First-principles data

Ta(CH₃)(NH) adsorbed on the N termination of epsilon-TaN(101̄1)
functional: optB88-vdW//rev-vdW-DF2
remark: the same calculation in rev-vdW-DF2 missed its lab check
E_f (vs. Ta(s), CH₄(g), NH₃(g), H₂(g)): -1.27 eV

(112̄0)-oriented α-AlF₃, reaction AlI3* → Al vacancy + AlI3(g) at a top Al atom (originally bonded to 5 F), 1.39 nm² slab cell
functional: HSE06-D3(BJ)//r²SCAN+rVV10
remark: not checked against measurements; a state may be metastable
ΔE_des of the etch product: 2.55 eV

Mn/Mg(0001) (single adatom, B step, triangular microfacet)
functional: transition-state theory on RPBE with r²SCAN+rVV10's prefactor
remark: the same calculation in r2SCAN+rVV10 missed its lab check on barriers; only a scale, as the barrier is under 3 kT
per-path rate constant for interlayer hopping down the step at 400 °C: 6e+10 s⁻¹

adsorbate-free AlN(101̄0), ordered monolayer of the amine C8H19N (R-NH2 → RNH2*, R = octyl), 3.24 molecules/nm², 1 per cell
functional: r²SCAN+rVV10 on rev-vdW-DF2 geometries
remark: this kind of calculation missed its lab check; such changes were mostly too negative; protons moved, so the layer isn't quite the equation's product
work function shift ΔΦ on coating (vacuum-level step, excluding band bending): -0.29 eV

F-terminated α-Al₂O₃(0001) (10.2 F/nm²), reaction Al(dmae)2* + F* → Al vacancy + AlF(dmae)2(g) (dmae = 2-dimethylaminoethoxide) at a top Al atom (originally bonded to 3 F and 3 O), with surface reconstruction, 1.37 nm² surface cell
functional: r²SCAN+rVV10
remark: not checked against measurements; the surface has many rebuilt forms, and lower ones may exist
ΔE_des of the etch product: 6.48 eV

gas-phase reaction Al(C₂H₅)(CH₃O)₂ + CH₃OH → Al(CH₃O)₃ + C₂H₆
functional: ωB97X-D3(BJ)
d(Al–O) of the new bond in the first product: 1.68 angstrom
MBO of the newly formed Al–O bond in product 1: 1.18
partial atomic charge (Hirshfeld) on Al in product 1: 0.71 e
length of the new hydrogen–carbon bond in the second reaction product: 1.10 angstrom
MBO(H–C) for the new bond in the second product: 0.98

the reaction MoOBr* → MoBr* + O* on Si-terminated hexagonal MoSi2(10-11)
functional: harmonic transition-state theory on RPBE//rev-vdW-DF2
lg(k_fwd/s⁻¹) at 200 °C: 11.6
lg(k_fwd/s⁻¹) at 300 °C: 11.8
lg(k_fwd/s⁻¹) at 400 °C: 12.0
log10(k_rev/s⁻¹) at 300 °C, per site at unit coverages: 8.4

ligand exchange reaction [Fe(H₂O)₆]³⁺ + C₇H₅O₂⁻ → [Fe(C₇H₅O₂)(H₂O)₅]²⁺ + H₂O in water, ligand, in any protonation state: benzoate
functional: ωB97M-V/SMD//B3LYP-D4 with 12 explicit outer waters
remark: this method missed its lab check; the method's mean absolute error on like measurements is 2.5 log units
log10 of the stability constant at 25 °C: 6.8
ΔG°_rxn(25 °C): -38.6 kJ mol⁻¹